First-principles data

titanium trialuminide in I4/mmm, free-standing (101) nanofilm (thickness 0.79 nm), D022 structure, 9 atomic layers, both faces Al-terminated and cut 0.87 Å above the next Al layer, 300 K, current along [010] by r²SCAN (remark: not checked against measurements) → ballistic conductance divided by width (G_b/W) 4.18 G₀/nm, specific ballistic conductance G_b/A 0.413 ×10¹⁵ S/m², ballistic conductance per unit area relative to bulk 0.749, σ/σ_bulk in the constant relaxation time approximation with τ = τ_bulk 0.567